* LiVCoAl (space group No. 216), under biaxial strain of +2.4% in the (001) plane, other dimensions fixed: WC theoretical energy gap 0.2 eV
* MgZn2S2Te (space group Imm2), -2.4% uniaxial strain along [100]: GLLB-SC theoretical energy gap 2.0 eV
* MgAg2Cu (space group No. 139): HSE theoretical energy gap 0.0 eV
* Ag3SbS2Te2 (space group C2): HISS theoretical energy gap 1.3 eV
* NbMo2Si6 (space group No. 21), under biaxial strain of +2% in the (001) plane, other dimensions fixed: HSE theoretical energy gap 0.0 eV
* AlZr3 (space group No. 187): HSE theoretical energy gap 0.0 eV; vs measured: AlZr3 (Pm-3m): band gap 0 eV (a metal, no gap)
* BaSr2WO6 (space group No. 12): DD-RSH-CAM theoretical energy gap 5.6 eV
* hexagonal La2O3 (space group No. 164), +2% strain applied along the [1-100] axis: HSE theoretical energy gap 5.2 eV; vs measured: unstrained La2O3 (P-3m1): band gap 6.0 eV (approximate)
* KNaLi2Se2 (space group P4mm): r²SCAN theoretical energy gap 2.9 eV
* ScAgCuGa (space group No. 216): r²SCAN+rVV10 theoretical energy gap 0.0 eV
* NaSrInF6 (space group P312), at 7.5 GPa: HSE theoretical energy gap 8.0 eV
* CaGaN (space group No. 123): rev-vdW-DF2 theoretical energy gap 0.0 eV
* ZnS (space group No. 136): HSE theoretical energy gap 3.4 eV; vs measured: ZnS (β (cubic)): band gap 3.6 eV (direct)
* NaAlH4 (space group No. 63): r²SCAN theoretical energy gap 5.4 eV
* Si2Ge3C (space group No. 44): MS-PBEl theoretical energy gap 0.0 eV
* MgPb2SnS4 (space group No. 10), +2.4% strain along [100], no Poisson relaxation: DFT-LDA theoretical energy gap 0.0 eV
* MgAg2SnS4 (space group No. 111), -3% (001) biaxial strain: DSH theoretical energy gap 2.3 eV
* Ir3Ga2Al (space group No. 123), +1.5% (001) biaxial strain: HSE theoretical energy gap 0.0 eV
* Be2Mg2STe3 (space group No. 25): BLYP+D4 theoretical energy gap 1.8 eV
* Zn2AuCu (space group P4/mmm), on the lattice of Pt2AuCu: HSE theoretical energy gap 0.0 eV
* ScGe2SbSe4S (space group No. 8): HSE theoretical energy gap 1.0 eV
* Al3P2Sb (space group I-4m2), -1% uniaxial strain along [001]: QSGW theoretical energy gap 1.9 eV
* YSc2AlN4 (space group No. 166), under biaxial strain of +1.6% in the (10-10) plane, other dimensions fixed: M06-SX theoretical energy gap 1.5 eV
* Mg3BN3 (space group No. 123): DFT-LDA theoretical energy gap 0.3 eV